Simulation summary

[r²SCAN ΔSCF on r²SCAN+rVV10 geometries] adsorbate-free Co (0001) facet, surface Co atom (bonded to 9 Co, and to Cl of the adsorbate; 0.1 Å above the adsorbate-free surface's top heavy atom; one of 4 alike) beside intact adsorbed HfCp2Cl2, adsorbate coverage of 1.19 per nm² (remark: its lab check passed, but had no case like this; about the mean of a spin-split line): Co 2p3/2 core-level shift with respect to the substrate line = -0.13 eV, initial-state contribution to the Co 2p3/2 core-level shift relative to the substrate peak = -0.17 eV, final-state contribution to the Co 2p3/2 core-level shift relative to the substrate peak = 0.04 eV